First-principles data

With DFT-r2SCAN, we obtain for FeNi5O8 in R-3m a net magnetization of 0.29 μ_B/atom. Calculations on nickel (Ni) with DFT (LDA) yield a net magnetization of 0.62 μ_B/atom. Measurements on it find a saturation moment per atom of 0.62 μB (fcc).